Formula & System & Functional & Remark & Reaction Gibbs energy at 25 °C and 1 bar partial pressure of each gas [eV] & Reaction Gibbs energy at 400 °C and 1 bar partial pressure of each gas [eV] & Reaction Gibbs energy at 900 °C and 1 bar partial pressure of each gas [eV] \\
\hline
amorphous TiSi2O6 & reaction Si-O + NH3 → Si-NH2 + H-O of one molecule with one Si-O bond, at one 1.66 Å bond picked for a low transition state, with the attacked Si bonded to 4 O, and the leaving O to 1 Si and 1 Ti at an angle of 142° to the bond & r²SCAN+rVV10 & this method missed its lab check on reaction energies; a learned potential made the glass; other bonds change too; the search is unsure in glasses with a metal; counted from a lower form of the glass & 0.28 & 0.91 & 1.69 \\
organosilicate glass (SiCOH) with CH2 as a quarter of its bridges (modelled as Si32C16O48H32) & reaction Si-O + H2S → Si-SH + H-O of one molecule with one Si-O bond, at one 1.62 Å bond picked for a low product, with the attacked Si bonded to 4 O, and the leaving O to 2 Si at an angle of 131° to the bond & r²SCAN+rVV10 & this method missed its lab check on reaction energies; the glass is a bond-switching model & 0.92 & 1.50 & 2.23 \\
a-BN with sp² hybridization & reaction B-N + H2S → B-SH + H-N of one molecule with one B-N bond, at one 1.41 Å bond picked for a low transition state, with the attacked B bonded to 3 N, and the leaving N to 3 B at angles of 112° and 123° to the bond & r²SCAN+rVV10 & this method missed its lab check on reaction energies; the glass is a bond-switching model; other bonds change too; the attacked bond doesn't fully break & 0.83 & 1.52 & 2.40 \\
amorphous phase of GeSe & reaction Ge-Ge + HF → Ge-F + H-Ge of one molecule with one Ge-Ge bond, at one 2.55 Å bond picked as typical, with the attacked Ge bonded to 2 Se and 2 Ge, and the leaving Ge to 3 Se and 1 Ge at angles of 105°, 115° and 132° to the bond & r²SCAN+rVV10 & this method missed its lab check on reaction energies; a learned potential made the glass & 0.48 & 1.04 & 1.75 \\